Simulation summary

[PET-OMAD-S (machine-learned potential)] Al2SbAs in P-4m2, 1 + 1 superlattice: average volume per atom = 25.9 Å³ per atom
[HSE03] BiSbSeTe2, sheet (remark: doubtful): IP = 5.41 eV
[MACE-MPA-0 (machine-learned potential)] ordered Al0.5Ga0.5N in P3m1, superlattice with 1/1 periodicity: average volume per atom = 11.2 Å³ per atom
[revPBE] CuNiRu4 in P-3m1, superlattice with 1/1 periodicity: DOS near EF (about ±0.4 eV) = 1.178 states/eV per atom